Relaxed structures from a DFT study of Te on Si's site at the perfect 60° dislocation in Si (Fd-3m)

They can include metastable forms and reference structures, such as a clean host or a free molecule. Learned potentials proposed many of the starting structures, and made any amorphous part.

The defect in the dipole's cell (Si575Te, charge +2, net moment 1 μB), relaxed in r2SCAN:
576
Lattice="18.2425 -18.9558 -1.0481 21.6862 18.9558 0.6063 0 0 15.3992" pbc="T T T"
Si 23.832 -0.409 -0.163
Si 17.619 -2.761 -0.062
Si 25.968 0.478 -0.103
Si 19.827 -16.201 0.009
Si 22.111 -15.402 0.022
Si 15.468 -3.597 0.004
Si 22.091 -3.563 -0.03
Si 24.302 -2.748 -0.001
Si 15.475 -15.433 0.059
Si 15.636 -13.081 0.132
Si 22.275 -13.034 0.072
Si 17.843 -12.252 0.087
Si 24.548 -12.272 0.113
Si 17.889 -9.892 0.106
Si 24.591 -9.878 0.11
Si 20.1 -9.088 0.082
Si 13.497 -6.833 0.143
Si 20.043 -6.724 0.051
Si 26.833 -6.655 0.127
Si 15.639 -5.95 0.084
Si 22.255 -5.929 0.052
Si 11.297 -3.176 0.14
Si 13.541 -9.151 0.172
Si 26.847 -9.079 0.17
Si 29.085 -5.767 0.192
Si 29.07 -3.316 0.159
Si 11.342 -9.884 0.34
Si 10.891 -0.928 0.329
Si 31.504 -2.644 0.37
Si 9.128 -6.142 0.477
Si 38.809 -0.428 0.518
Si 32.131 -0.325 0.533
Si 34.454 0.41 0.513
Si 6.913 -6.786 0.601
Si 9.143 -3.857 0.589
Si 34.934 2.738 0.722
Si 4.994 -2.745 0.755
Si 30.821 3.838 0.912
Si 33.032 6.766 0.878
Si 5.439 -0.409 0.968
Si 7.711 0.314 1.037
Si 1.154 0.411 0.975
Si 30.818 6.124 1.007
Si 8.401 2.623 1.133
Si 28.598 9.864 1.134
Si 28.709 3.039 1.276
Si 10.84 3.293 1.342
Si 10.84 5.747 1.297
Si 26.456 6.777 1.299
Si 13.085 9.063 1.318
Si 26.408 9.106 1.285
Si 24.304 13.064 1.344
Si 17.672 5.913 1.433
Si 24.297 5.933 1.389
Si 13.091 6.637 1.361
Si 19.885 6.708 1.429
Si 19.835 9.072 1.4
Si 15.341 9.863 1.377
Si 22.047 9.875 1.372
Si 22.097 12.235 1.394
Si 15.39 12.257 1.378
Si 17.665 13.019 1.415
Si 24.463 15.416 1.419
Si 15.617 2.727 1.495
Si 22.302 2.743 1.538
Si 17.826 3.547 1.515
Si 24.452 3.583 1.482
Si 17.836 15.386 1.468
Si 20.123 16.186 1.477
Si 29.13 0.811 1.582
Si 13.969 -0.454 1.674
Si 20.525 -0.417 1.728
Si 16.108 0.39 1.664
Si 22.702 0.4 1.74
Si 27.188 -0.347 1.823
Si 18.756 -15.402 1.942
Si 18.745 -3.569 1.88
Si 14.371 -2.804 1.922
Si 20.93 -2.763 1.873
Si 16.518 -16.239 1.964
Si 18.93 -13.041 2.001
Si 21.168 -12.241 1.997
Si 21.217 -9.873 2.007
Si 16.798 -9.096 2.036
Si 23.454 -9.087 2.025
Si 16.735 -6.743 2.01
Si 23.411 -6.709 1.989
Si 18.919 -5.929 1.967
Si 25.645 -5.899 2.031
Si 12.359 -3.907 2.046
Si 25.524 -3.52 1.956
Si 27.769 -2.654 2.031
Si 14.586 -12.257 2.068
Si 14.615 -9.921 2.095
Si 27.973 -9.921 2.115
Si 30.226 -6.62 2.143
Si 12.434 -6.189 2.119
Si 10.237 -9.164 2.301
Si 32.517 -5.882 2.251
Si 32.638 -3.495 2.294
Si 34.986 -2.761 2.349
Si 10.229 -6.864 2.364
Si 35.486 -0.428 2.429
Si 37.763 0.38 2.447
Si 5.865 -5.965 2.546
Si 8.126 -2.949 2.546
Si 31.26 0.702 2.467
Si 5.941 -3.639 2.649
Si 33.986 3.625 2.681
Si 10.844 -0.895 2.772
Si 31.787 2.958 2.791
Si 34.069 5.953 2.778
Si 2.198 -0.398 2.898
Si 4.483 0.406 2.936
Si 8.567 -0.667 2.957
Si 4.957 2.744 2.995
Si 29.718 6.827 2.973
Si 29.698 9.129 3.032
Si 7.301 3.467 3.06
Si 7.421 5.858 3.094
Si 27.562 6.013 3.211
Si 9.708 6.601 3.199
Si 11.961 9.903 3.225
Si 25.316 9.915 3.204
Si 25.349 12.246 3.249
Si 12.145 2.628 3.321
Si 27.671 3.677 3.298
Si 14.282 5.88 3.306
Si 16.516 6.693 3.344
Si 23.191 6.725 3.312
Si 16.479 9.073 3.31
Si 23.137 9.079 3.289
Si 18.718 9.859 3.323
Si 18.773 12.227 3.336
Si 21.014 13.027 3.329
Si 25.569 2.779 3.407
Si 14.391 3.497 3.383
Si 21.171 3.555 3.443
Si 21.005 5.915 3.358
Si 21.195 15.387 3.391
Si 23.437 16.221 3.369
Si 12.684 0.31 3.502
Si 18.986 2.748 3.46
Si 17.213 -0.422 3.63
Si 19.378 0.401 3.625
Si 23.895 -0.404 3.694
Si 26.059 0.466 3.716
Si 15.48 -3.6 3.849
Si 22.096 -3.561 3.819
Si 17.628 -2.765 3.794
Si 24.311 -2.749 3.848
Si 19.824 -16.199 3.857
Si 15.483 -15.432 3.905
Si 22.105 -15.396 3.869
Si 22.273 -13.029 3.92
Si 17.846 -12.252 3.936
Si 20.101 -9.087 3.93
Si 20.045 -6.722 3.897
Si 15.639 -5.954 3.939
Si 22.257 -5.927 3.9
Si 11.218 -2.995 3.852
Si 15.638 -13.077 3.974
Si 24.546 -12.267 3.96
Si 17.89 -9.891 3.954
Si 24.592 -9.875 3.959
Si 26.848 -9.077 4.02
Si 13.511 -6.871 4.047
Si 26.837 -6.654 3.978
Si 29.091 -5.769 4.044
Si 29.084 -3.321 4.007
Si 13.546 -9.181 4.051
Si 11.34 -9.902 4.196
Si 31.521 -2.656 4.217
Si 9.136 -6.094 4.314
Si 32.165 -0.346 4.324
Si 6.922 -6.756 4.442
Si 9.135 -3.797 4.414
Si 38.805 -0.431 4.361
Si 34.468 0.401 4.363
Si 5.019 -2.746 4.62
Si 34.947 2.734 4.571
Si 33.02 6.747 4.735
Si 1.135 0.415 4.813
Si 30.805 3.796 4.777
Si 5.541 -0.421 4.857
Si 30.805 6.091 4.863
Si 7.882 0.293 4.974
Si 8.435 2.629 4.994
Si 28.6 9.892 4.976
Si 26.432 6.839 5.099
Si 26.399 9.154 5.109
Si 10.856 3.302 5.201
Si 10.847 5.751 5.152
Si 24.298 5.937 5.23
Si 13.096 6.639 5.213
Si 13.087 9.064 5.17
Si 19.834 9.072 5.248
Si 15.343 9.861 5.228
Si 22.047 9.876 5.22
Si 22.099 12.237 5.244
Si 15.392 12.253 5.231
Si 24.309 13.062 5.195
Si 15.603 2.728 5.341
Si 28.723 2.955 5.275
Si 24.453 3.582 5.317
Si 17.668 5.911 5.282
Si 19.881 6.707 5.277
Si 17.666 13.016 5.264
Si 17.837 15.382 5.315
Si 24.478 15.416 5.277
Si 20.12 16.183 5.323
Si 22.3 2.75 5.377
Si 17.818 3.543 5.362
Si 13.833 -0.499 5.495
Si 15.998 0.379 5.495
Si 20.535 -0.416 5.562
Si 22.698 0.406 5.558
Si 18.751 -3.572 5.733
Si 20.934 -2.762 5.722
Si 27.244 -0.33 5.693
Si 16.523 -16.234 5.815
Si 18.761 -15.403 5.796
Si 21.17 -12.241 5.849
Si 23.412 -6.707 5.839
Si 18.927 -5.93 5.818
Si 12.286 -3.736 5.808
Si 25.533 -3.514 5.804
Si 14.372 -2.807 5.759
Si 18.932 -13.042 5.853
Si 14.6 -12.273 5.921
Si 21.217 -9.873 5.857
Si 16.803 -9.095 5.886
Si 23.455 -9.086 5.876
Si 16.743 -6.74 5.861
Si 12.386 -6.06 5.934
Si 25.647 -5.894 5.881
Si 27.781 -2.646 5.875
Si 14.632 -9.947 5.954
Si 27.974 -9.916 5.965
Si 30.23 -6.616 5.997
Si 10.241 -9.141 6.141
Si 32.521 -5.88 6.103
Si 32.651 -3.494 6.146
Si 10.22 -6.839 6.203
Si 34.998 -2.763 6.199
Si 35.512 -0.432 6.273
Si 37.784 0.381 6.298
Si 31.387 0.655 6.27
Si 5.881 -5.955 6.401
Si 8.188 -2.946 6.42
Si 29.1 0.87 6.4
Si 5.985 -3.626 6.513
Si 34.012 3.628 6.533
Si 31.827 2.942 6.632
Si 34.08 5.953 6.629
Si 2.175 -0.398 6.724
Si 4.442 0.417 6.743
Si 4.954 2.748 6.835
Si 29.707 6.857 6.807
Si 8.77 -0.722 6.915
Si 7.3 3.482 6.9
Si 7.419 5.868 6.939
Si 29.7 9.156 6.871
Si 27.505 6.168 7.03
Si 9.708 6.607 7.048
Si 27.574 3.882 7.07
Si 23.139 9.084 7.137
Si 11.963 9.906 7.077
Si 25.32 9.919 7.057
Si 25.361 12.253 7.102
Si 12.149 2.598 7.181
Si 25.559 2.791 7.247
Si 14.389 3.488 7.238
Si 14.28 5.874 7.16
Si 21.006 5.917 7.205
Si 16.515 6.689 7.196
Si 23.192 6.729 7.155
Si 16.478 9.07 7.162
Si 18.717 9.856 7.174
Si 18.771 12.224 7.187
Si 21.011 13.024 7.178
Si 21.187 15.384 7.238
Si 23.425 16.219 7.211
Si 18.984 2.749 7.305
Si 21.169 3.557 7.286
Si 17.198 -0.419 7.442
Si 12.751 0.285 7.425
Si 19.37 0.4 7.447
Si 23.817 -0.404 7.519
Si 25.959 0.444 7.515
Si 17.617 -2.759 7.636
Si 19.833 -16.202 7.71
Si 22.115 -15.402 7.722
Si 20.045 -6.722 7.75
Si 15.467 -3.596 7.703
Si 22.096 -3.561 7.668
Si 24.306 -2.741 7.69
Si 15.495 -15.431 7.763
Si 15.644 -13.08 7.832
Si 22.278 -13.033 7.772
Si 24.55 -12.269 7.813
Si 17.849 -12.25 7.786
Si 17.892 -9.89 7.805
Si 24.595 -9.874 7.81
Si 20.102 -9.086 7.781
Si 13.497 -6.83 7.841
Si 26.841 -6.647 7.827
Si 15.639 -5.948 7.783
Si 22.257 -5.926 7.75
Si 11.297 -3.172 7.839
Si 13.543 -9.147 7.87
Si 26.85 -9.073 7.871
Si 29.095 -5.756 7.895
Si 29.096 -3.302 7.853
Si 11.343 -9.875 8.038
Si 10.891 -0.925 8.029
Si 31.544 -2.632 8.063
Si 9.128 -6.135 8.176
Si 38.826 -0.432 8.217
Si 32.259 -0.329 8.173
Si 34.53 0.396 8.221
Si 6.913 -6.776 8.299
Si 9.144 -3.852 8.289
Si 34.965 2.732 8.423
Si 4.993 -2.746 8.455
Si 30.808 3.857 8.577
Si 33.031 6.777 8.573
Si 5.435 -0.41 8.668
Si 7.709 0.313 8.737
Si 1.166 0.408 8.675
Si 30.815 6.14 8.691
Si 8.4 2.622 8.833
Si 28.594 9.876 8.829
Si 29.065 0.905 8.855
Si 28.653 3.16 8.962
Si 10.84 3.293 9.042
Si 10.84 5.747 8.998
Si 26.412 6.855 8.977
Si 13.086 9.064 9.021
Si 26.387 9.164 8.979
Si 24.305 13.061 9.044
Si 17.673 5.915 9.133
Si 24.285 5.939 9.082
Si 13.092 6.638 9.063
Si 19.886 6.709 9.127
Si 19.836 9.073 9.099
Si 15.344 9.861 9.081
Si 22.048 9.876 9.07
Si 22.097 12.236 9.093
Si 15.393 12.255 9.085
Si 17.669 13.015 9.117
Si 24.462 15.414 9.12
Si 15.617 2.729 9.195
Si 22.287 2.751 9.227
Si 17.826 3.549 9.212
Si 24.437 3.583 9.154
Si 17.843 15.381 9.169
Si 20.128 16.184 9.178
Si 13.97 -0.452 9.375
Si 20.5 -0.418 9.414
Si 16.109 0.392 9.364
Si 22.664 0.405 9.405
Si 27.186 -0.291 9.467
Si 18.766 -15.4 9.644
Si 18.742 -3.57 9.577
Si 25.536 -3.497 9.647
Si 14.372 -2.802 9.622
Si 20.926 -2.763 9.566
Si 16.533 -16.237 9.667
Si 18.935 -13.039 9.701
Si 21.172 -12.238 9.696
Si 21.22 -9.869 9.706
Si 16.797 -9.097 9.734
Si 23.458 -9.08 9.724
Si 16.734 -6.744 9.709
Si 23.417 -6.7 9.687
Si 18.918 -5.93 9.665
Si 25.651 -5.882 9.727
Si 12.36 -3.904 9.745
Si 27.779 -2.604 9.71
Si 14.585 -12.258 9.763
Si 14.614 -9.922 9.792
Si 27.974 -9.918 9.814
Si 30.228 -6.61 9.847
Si 12.436 -6.185 9.818
Si 10.238 -9.154 9.998
Si 32.519 -5.875 9.956
Si 32.645 -3.485 9.997
Si 31.207 0.705 9.989
Si 10.229 -6.856 10.063
Si 34.997 -2.763 10.052
Si 35.537 -0.438 10.131
Si 5.865 -5.964 10.249
Si 8.126 -2.948 10.247
Si 37.796 0.379 10.153
Si 5.94 -3.638 10.351
Si 31.774 2.943 10.434
Si 33.977 3.62 10.361
Si 10.844 -0.894 10.474
Si 34.066 5.95 10.467
Si 2.199 -0.401 10.604
Si 4.483 0.405 10.639
Si 8.566 -0.666 10.658
Si 4.958 2.743 10.696
Si 29.714 6.844 10.657
Si 29.698 9.144 10.726
Si 7.302 3.467 10.761
Si 7.422 5.859 10.794
Si 27.572 3.828 10.9
Si 27.519 6.131 10.882
Si 9.709 6.602 10.899
Si 11.961 9.908 10.927
Si 25.311 9.924 10.922
Si 12.146 2.628 11.022
Si 14.284 5.879 11.008
Si 16.518 6.692 11.047
Si 23.187 6.728 11.01
Si 16.481 9.072 11.014
Si 23.135 9.082 10.99
Si 18.721 9.857 11.026
Si 18.775 12.226 11.04
Si 25.347 12.253 10.959
Si 21.016 13.025 11.031
Si 25.531 2.802 11.099
Si 14.393 3.497 11.084
Si 21.167 3.558 11.141
Si 21.003 5.917 11.06
Si 21.195 15.386 11.095
Si 23.438 16.217 11.073
Si 12.686 0.31 11.203
Si 18.984 2.748 11.16
Si 17.215 -0.421 11.333
Si 19.38 0.402 11.326
Si 25.968 0.468 11.336
Si 23.825 -0.407 11.351
Si 15.481 -3.599 11.548
Si 22.088 -3.562 11.514
Si 17.629 -2.764 11.494
Si 24.299 -2.744 11.532
Si 19.826 -16.198 11.561
Si 15.482 -15.427 11.599
Si 22.107 -15.394 11.571
Si 22.274 -13.028 11.621
Si 17.847 -12.251 11.634
Si 20.101 -9.087 11.629
Si 20.043 -6.722 11.596
Si 15.641 -5.953 11.638
Si 22.255 -5.928 11.597
Si 11.218 -2.994 11.553
Si 15.638 -13.073 11.67
Si 24.547 -12.264 11.659
Si 17.89 -9.89 11.653
Si 24.593 -9.871 11.658
Si 13.549 -9.176 11.749
Si 26.849 -9.073 11.718
Si 13.512 -6.867 11.746
Si 26.837 -6.646 11.674
Si 29.087 -5.75 11.744
Si 29.076 -3.289 11.693
Si 11.343 -9.89 11.891
Si 31.52 -2.619 11.911
Si 32.164 -0.289 11.936
Si 9.136 -6.095 12.015
Si 34.479 0.411 12.03
Si 6.923 -6.759 12.144
Si 9.135 -3.797 12.114
Si 38.809 -0.432 12.076
Si 5.019 -2.746 12.322
Si 34.945 2.74 12.254
Si 30.841 3.836 12.425
Si 33.032 6.761 12.424
Si 1.137 0.416 12.521
Si 30.813 6.127 12.549
Si 5.541 -0.422 12.56
Si 7.882 0.293 12.675
Si 8.435 2.629 12.694
Si 28.601 9.888 12.68
Te 29.134 0.705 12.766
Si 28.677 3.204 12.812
Si 26.43 6.839 12.83
Si 26.399 9.155 12.829
Si 10.856 3.301 12.901
Si 10.847 5.751 12.852
Si 24.291 5.946 12.934
Si 13.097 6.639 12.913
Si 13.088 9.065 12.869
Si 15.343 9.863 12.93
Si 22.048 9.875 12.925
Si 22.1 12.236 12.948
Si 15.391 12.257 12.934
Si 24.311 13.059 12.907
Si 15.605 2.727 13.043
Si 24.434 3.593 13.017
Si 17.67 5.908 12.985
Si 19.883 6.705 12.982
Si 19.835 9.07 12.952
Si 17.666 13.016 12.967
Si 17.837 15.382 13.022
Si 24.479 15.415 12.984
Si 20.12 16.183 13.028
Si 22.289 2.75 13.08
Si 17.821 3.54 13.065
Si 13.836 -0.5 13.196
Si 16.003 0.378 13.198
Si 20.541 -0.415 13.268
Si 22.706 0.409 13.264
Si 18.75 -3.572 13.433
Si 20.934 -2.762 13.421
Si 26.962 -0.395 13.385
Si 16.511 -16.234 13.514
Si 18.754 -15.404 13.495
Si 21.167 -12.243 13.548
Si 23.405 -6.71 13.537
Si 18.927 -5.931 13.517
Si 12.285 -3.739 13.508
Si 25.505 -3.523 13.5
Si 14.372 -2.809 13.459
Si 18.927 -13.042 13.552
Si 14.598 -12.274 13.618
Si 21.215 -9.874 13.557
Si 16.802 -9.096 13.585
Si 23.453 -9.089 13.575
Si 16.743 -6.741 13.56
Si 12.385 -6.064 13.635
Si 25.64 -5.903 13.578
Si 27.751 -2.655 13.574
Si 14.629 -9.948 13.652
Si 27.973 -9.915 13.663
Si 30.226 -6.61 13.692
Si 10.24 -9.149 13.842
Si 32.514 -5.865 13.801
Si 32.636 -3.471 13.844
Si 10.219 -6.846 13.904
Si 34.986 -2.756 13.9
Si 35.471 -0.422 13.974
Si 37.758 0.383 14.002
Si 31.444 0.711 13.967
Si 5.883 -5.959 14.104
Si 8.188 -2.948 14.121
Si 5.986 -3.63 14.215
Si 34.002 3.628 14.215
Si 31.793 2.991 14.327
Si 34.075 5.955 14.323
Si 2.176 -0.396 14.43
Si 4.443 0.418 14.446
Si 4.955 2.749 14.537
Si 29.718 6.839 14.515
Si 8.77 -0.723 14.615
Si 7.301 3.482 14.6
Si 7.419 5.869 14.639
Si 29.699 9.142 14.574
Si 27.535 6.087 14.729
Si 9.708 6.608 14.747
Si 27.596 3.773 14.797
Si 23.142 9.082 14.842
Si 11.961 9.909 14.773
Si 25.327 9.905 14.779
Si 25.365 12.243 14.813
Si 12.149 2.597 14.881
Si 14.389 3.487 14.938
Si 14.28 5.872 14.859
Si 21.01 5.914 14.911
Si 16.514 6.688 14.896
Si 23.195 6.728 14.866
Si 16.478 9.068 14.861
Si 18.717 9.856 14.875
Si 18.771 12.224 14.889
Si 21.01 13.023 14.88
Si 21.187 15.384 14.941
Si 23.424 16.222 14.914
Si 18.988 2.747 15.011
Si 25.532 2.797 14.951
Si 21.174 3.553 14.997
Si 17.208 -0.419 15.146
Si 12.75 0.283 15.125
Si 19.384 0.399 15.158
